Calculated properties

r2SCAN run on LaZnNiGe2 (space group I-4m2), Mg substituting for Zn, 1 in 5 finished: substitution energy E_sub = 0.08 eV
AM05 run on GeV7 (space group Pm-3), point defect Sn_{Ge}, substituted fraction x = 1/4 (remark: doubtful: it includes the strain energy of another functional's geometry) finished: substitution energy E_sub = 1.22 eV
HSE06 run on MgCd2Zn3Te6 (space group Pm), Ga substituting for Zn (site 3 of 3), 1 in 12 finished: substitution energy E_sub = 1.18 eV
HSE06 run on N3YZr2 (space group I4/mmm), point defect O_{N} (next to 1 Y and 5 Zr), substituted fraction x = 1/15 (remark: doubtful) finished: substitution energy E_sub = -1.65 eV